ScHfCo [C2/m] by r2SCAN → electron occupation of the 3d subshell per scandium atom 1.9, DOS-weighted average of E − E_F over occupied Sc 3d states -1.65 eV, electron occupation of the 5d subshell per hafnium atom 3.1, DOS-weighted average of E − E_F over occupied Hf 5d states -2.00 eV, electron occupation of the 3d subshell per cobalt atom 7.9, DOS-weighted average of E − E_F over occupied Co 3d states -2.17 eV
La4NiAl3O12 [I4/mmm] by r2SCAN+U → electron occupation of the 5d subshell per lanthanum atom 1.1, mean energy of the filled lanthanum 5d states measured from the valence band edge -3.18 eV, electron occupation of the 4f subshell per lanthanum atom 0.2, mean energy of the filled lanthanum 4f states measured from the valence band edge -2.16 eV, electron occupation of the 3d subshell per nickel atom 8.0, mean energy of the filled nickel 3d states measured from the valence band edge -3.70 eV
C36H36Fe2O2S2Sn [P1] by r2SCAN+rVV10 → electron occupation of the 1s subshell per hydrogen atom 0.6, mean energy of the filled hydrogen 1s states measured from the valence band edge -6.29 eV, electron occupation of the 2p subshell per carbon atom 2.9, mean energy of the filled carbon 2p states measured from the valence band edge -5.12 eV, electron occupation of the 2p subshell per oxygen atom 4.8, mean energy of the filled oxygen 2p states measured from the valence band edge -3.51 eV
C30H30ClNO6S [P1] by r2SCAN+rVV10 → electron occupation of the 2p subshell per nitrogen atom 3.4, mean energy of the filled nitrogen 2p states measured from the valence band edge -5.50 eV, electron occupation of the 3p subshell per sulfur atom 1.5, mean energy of the filled sulfur 3p states measured from the valence band edge -8.05 eV, electron occupation of the 3p subshell per chlorine atom 5.1, mean energy of the filled chlorine 3p states measured from the valence band edge -3.91 eV
TmPd2Sn [Fm-3m] by r2SCAN → electron occupation of the 5d subshell per thulium atom 2.1, DOS-weighted average of E − E_F over occupied Tm 5d states -3.06 eV, electron occupation of the 4d subshell per palladium atom 9.3, DOS-weighted average of E − E_F over occupied Pd 4d states -3.37 eV, electron occupation of the 5s subshell per tin atom 1.3, DOS-weighted average of E − E_F over occupied Sn 5s states -8.05 eV
AcAgMgTe3 [P2_1/m] by r2SCAN+rVV10 → electron occupation of the 4d subshell per silver atom 9.9, mean energy of the filled silver 4d states measured from the valence band edge -4.38 eV, electron occupation of the 6d subshell per actinium atom 2.0, electron occupation of the 5f subshell per actinium atom 0.5, mean energy of the filled actinium 5f states measured from the valence band edge -3.05 eV, electron occupation of the 5s subshell per tellurium atom 1.8
Tb2InGe2 [P4/mbm] by r2SCAN → electron occupation of the 5d subshell per terbium atom 2.2, DOS-weighted average of E − E_F over occupied Tb 5d states -2.61 eV, electron occupation of the 5s subshell per indium atom 1.1, DOS-weighted average of E − E_F over occupied In 5s states -5.77 eV, electron occupation of the 5p subshell per indium atom 2.0, DOS-weighted average of E − E_F over occupied In 5p states -3.35 eV
SnSb3Se6 [P2_1/m] by r2SCAN+rVV10 → electron occupation of the 5s subshell per tin atom 1.8, DOS-weighted average of E − E_F over occupied Sn 5s states -5.66 eV, electron occupation of the 5p subshell per tin atom 1.8, electron occupation of the 5s subshell per antimony atom 1.9, DOS-weighted average of E − E_F over occupied Sb 5s states -8.61 eV, electron occupation of the 5p subshell per antimony atom 2.5
Mg4Ag3In2 [C2/m] by r2SCAN → electron occupation of the 4d subshell per silver atom 9.8, DOS-weighted average of E − E_F over occupied Ag 4d states -5.31 eV, electron occupation of the 5s subshell per indium atom 1.6, DOS-weighted average of E − E_F over occupied In 5s states -5.82 eV, electron occupation of the 5p subshell per indium atom 3.4, DOS-weighted average of E − E_F over occupied In 5p states -2.79 eV
Ca2RhAl3 [P63/mmc] by r2SCAN → electron occupation of the 4d subshell per rhodium atom 8.6, DOS-weighted average of E − E_F over occupied Rh 4d states -2.29 eV, electron occupation of the 3p subshell per aluminum atom 2.6, DOS-weighted average of E − E_F over occupied Al 3p states -2.55 eV
BaSi(AsO4)2 [C2/m] by r2SCAN → electron occupation of the 5p subshell per barium atom 6.0, mean energy of the filled barium 5p states measured from the valence band edge -10.20 eV, electron occupation of the 3p subshell per silicon atom 0.9, mean energy of the filled silicon 3p states measured from the valence band edge -6.25 eV, electron occupation of the 4s subshell per arsenic atom 0.5, mean energy of the filled arsenic 4s states measured from the valence band edge -9.03 eV
La4Cu2N [I4/mmm] by r2SCAN → electron occupation of the 5d subshell per lanthanum atom 2.1, DOS-weighted average of E − E_F over occupied La 5d states -1.51 eV, electron occupation of the 4f subshell per lanthanum atom 0.2, DOS-weighted average of E − E_F over occupied La 4f states -1.78 eV, electron occupation of the 3d subshell per copper atom 9.7, DOS-weighted average of E − E_F over occupied Cu 3d states -3.03 eV
Sr3CaAg [Cm] by r2SCAN → electron occupation of the 4d subshell per silver atom 9.9, DOS-weighted average of E − E_F over occupied Ag 4d states -4.99 eV
Y2Cu5Ga3 [Ibam] by r2SCAN → electron occupation of the 4p subshell per gallium atom 2.7, DOS-weighted average of E − E_F over occupied Ga 4p states -2.74 eV
C3H2F3N [P2_12_12_1] by r2SCAN+rVV10 → electron occupation of the 2p subshell per carbon atom 2.2, mean energy of the filled carbon 2p states measured from the valence band edge -3.88 eV, electron occupation of the 1s subshell per hydrogen atom 0.6, mean energy of the filled hydrogen 1s states measured from the valence band edge -4.21 eV, electron occupation of the 2p subshell per nitrogen atom 3.4, mean energy of the filled nitrogen 2p states measured from the valence band edge -2.90 eV
Mo6AlGe [Pm-3] by r2SCAN → electron occupation of the 4d subshell per molybdenum atom 5.3, DOS-weighted average of E − E_F over occupied Mo 4d states -2.87 eV, electron occupation of the 3p subshell per aluminum atom 2.2, DOS-weighted average of E − E_F over occupied Al 3p states -3.37 eV, electron occupation of the 4s subshell per germanium atom 1.2, DOS-weighted average of E − E_F over occupied Ge 4s states -10.22 eV
SrAuZn2In [I4mm] by r2SCAN → electron occupation of the 5p subshell per indium atom 3.2, DOS-weighted average of E − E_F over occupied In 5p states -2.26 eV
Zr2V3Ni [P63/mmc] by r2SCAN → electron occupation of the 4d subshell per zirconium atom 3.2, DOS-weighted average of E − E_F over occupied Zr 4d states -1.58 eV, electron occupation of the 3d subshell per vanadium atom 4.0, DOS-weighted average of E − E_F over occupied V 3d states -1.30 eV, electron occupation of the 3d subshell per nickel atom 8.7, DOS-weighted average of E − E_F over occupied Ni 3d states -2.36 eV
RbPoO2(OH) [P-1] by r2SCAN → electron occupation of the 4p subshell per rubidium atom 6.0, mean energy of the filled rubidium 4p states measured from the valence band edge -9.24 eV, electron occupation of the 6p subshell per polonium atom 1.8, mean energy of the filled polonium 6p states measured from the valence band edge -3.79 eV, electron occupation of the 2p subshell per oxygen atom 5.0, mean energy of the filled oxygen 2p states measured from the valence band edge -2.08 eV
Tl4PbPu3O12 [Im-3m] by r2SCAN+U → electron occupation of the 6p subshell per lead atom 0.9, mean energy of the filled lead 6p states measured from the valence band edge -4.24 eV, electron occupation of the 6d subshell per plutonium atom 1.7, mean energy of the filled plutonium 6d states measured from the valence band edge -3.99 eV, electron occupation of the 5f subshell per plutonium atom 4.7, mean energy of the filled plutonium 5f states measured from the valence band edge -2.03 eV
CoSn-type FeSn by r2SCAN → electron occupation of the 3d subshell per iron atom 6.8, DOS-weighted average of E − E_F over occupied Fe 3d states -2.79 eV, electron occupation of the 5s subshell per tin atom 1.5, DOS-weighted average of E − E_F over occupied Sn 5s states -7.93 eV, electron occupation of the 5p subshell per tin atom 2.8, DOS-weighted average of E − E_F over occupied Sn 5p states -3.63 eV
Sn2PO4 [C2] by r2SCAN+rVV10 → electron occupation of the 5s subshell per tin atom 1.6, DOS-weighted average of E − E_F over occupied Sn 5s states -6.25 eV, electron occupation of the 5p subshell per tin atom 1.5, DOS-weighted average of E − E_F over occupied Sn 5p states -4.38 eV, electron occupation of the 3p subshell per phosphorus atom 1.1, DOS-weighted average of E − E_F over occupied P 3p states -7.83 eV
CaYZnIn [F-43m] by r2SCAN → electron occupation of the 4d subshell per yttrium atom 2.3, DOS-weighted average of E − E_F over occupied Y 4d states -1.92 eV, electron occupation of the 3d subshell per zinc atom 10, DOS-weighted average of E − E_F over occupied Zn 3d states -7.37 eV, electron occupation of the 5s subshell per indium atom 1.4, DOS-weighted average of E − E_F over occupied In 5s states -5.73 eV
Y3Zn9Sn2 [Immm] by r2SCAN → electron occupation of the 5p subshell per tin atom 3.7, DOS-weighted average of E − E_F over occupied Sn 5p states -3.18 eV
Y3Sc2In3 [Immm] by r2SCAN → electron occupation of the 4d subshell per yttrium atom 2.1, DOS-weighted average of E − E_F over occupied Y 4d states -1.65 eV, electron occupation of the 3d subshell per scandium atom 1.8, DOS-weighted average of E − E_F over occupied Sc 3d states -0.90 eV, electron occupation of the 5s subshell per indium atom 1.2, DOS-weighted average of E − E_F over occupied In 5s states -5.79 eV
Ca2YSbO6 [R3] by r2SCAN → electron occupation of the 2p subshell per oxygen atom 5.1, mean energy of the filled oxygen 2p states measured from the valence band edge -1.46 eV
Cr2Rh5Ge [Pbam] by r2SCAN → electron occupation of the 4p subshell per germanium atom 2.8, DOS-weighted average of E − E_F over occupied Ge 4p states -4.48 eV
Ru3Rh [Pmm2] by r2SCAN → electron occupation of the 4d subshell per ruthenium atom 7.1, DOS-weighted average of E − E_F over occupied Ru 4d states -3.30 eV, electron occupation of the 4d subshell per rhodium atom 8.1, DOS-weighted average of E − E_F over occupied Rh 4d states -3.62 eV
La2MgIr2 [P4/mbm] by r2SCAN → electron occupation of the 5d subshell per lanthanum atom 2.3, DOS-weighted average of E − E_F over occupied La 5d states -2.58 eV, electron occupation of the 4f subshell per lanthanum atom 0.2, DOS-weighted average of E − E_F over occupied La 4f states -1.68 eV, electron occupation of the 5d subshell per iridium atom 8.2, DOS-weighted average of E − E_F over occupied Ir 5d states -2.06 eV
KBiCuCl5 [C2/c] by r2SCAN+rVV10 → electron occupation of the 3p subshell per potassium atom 6.0, mean energy of the filled potassium 3p states measured from the valence band edge -13.50 eV, electron occupation of the 6s subshell per bismuth atom 2.0, mean energy of the filled bismuth 6s states measured from the valence band edge -10.71 eV, electron occupation of the 6p subshell per bismuth atom 1.8, electron occupation of the 3d subshell per copper atom 9.8
LaBiTe [Pnma] by r2SCAN+rVV10 → electron occupation of the 5d subshell per lanthanum atom 2.0, electron occupation of the 4f subshell per lanthanum atom 0.2, mean energy of the filled lanthanum 4f states measured from the valence band edge -1.69 eV, electron occupation of the 6s subshell per bismuth atom 1.7, mean energy of the filled bismuth 6s states measured from the valence band edge -10.62 eV, electron occupation of the 6p subshell per bismuth atom 3.2
Rb2FeGaSe4 [Fddd] by r2SCAN+rVV10 → electron occupation of the 4p subshell per rubidium atom 6.0, mean energy of the filled rubidium 4p states measured from the valence band edge -10.83 eV, electron occupation of the 3d subshell per iron atom 6.2, mean energy of the filled iron 3d states measured from the valence band edge -3.76 eV, electron occupation of the 4s subshell per gallium atom 1.0, mean energy of the filled gallium 4s states measured from the valence band edge -7.52 eV